Nb3AlC2 in P63/mmc, Vac_Nb× center (3-fold site), relative to the pure elements, supercell of 48 atoms by r2SCAN+D3(BJ) => ΔEf 4.15 eV
YAgMg in P31m, neutral Mg-on-Ag antisite, 27-atom cell, from the pure elements by rev-vdW-DF2 (remark: doubtful: it includes the strain energy of another functional's geometry) => ΔEf 0.15 eV
Fe2Ni in Immm, Vac_Fe× center, 27-atom supercell, Fe-rich conditions by PET-OMat-S (machine-learned potential) => ΔEf 1.60 eV
MgCdZn2O4 in Pm, O_i× center, relative to the pure elements, supercell of 32 atoms by MACE-MPA-0 (machine-learned potential) => ΔEf 1.16 eV